Calculated properties

| formula | symmetry | case | functional | remark | result |
|---|---|---|---|---|---|
| ZnGaInO4 | No. 10 | (Al_Ga + V_Ga) complex, Ga and Zn ordered in rows, charge -2, spin 1/2, about Cs symmetry, nucleus: Ga with 4 O at 1.80 to 1.94 Å, 4.09 Å from the atom with the most spin, mean of 2 alike | DD-PBE0 on HSE06 geometries | - | nuclear quadrupole coupling constant (NQCC) of gallium-69 -31.1 MHz; Voronoi spin population of the atom 0.000 electrons |
| the gas-phase dissociation ScCl2⁺ → ScCl + Cl⁺ | - | - | ωB97M-V//ωB97X-D3(BJ) | not checked against measurements; a ground state's spin is unsure; spin-contaminated | 0 K dissociation energy 10.78 eV |
| gaseous NbH⁻ | - | anion of: niobium monohydride | ωB97M-V//ωB97X-D3(BJ) | a ground state's spin is unsure | multiplicity of the most stable spin state 4 |
| surface reaction SiI3* → SiI2* + I* on the Si-terminated IrSi(011) surface (axes b < a < c) | - | - | rev-vdW-DF2 | this method missed its lab check; the saddle has no imaginary mode on a rigid slab | activation barrier relative to the adsorbed reactant 0.00 eV |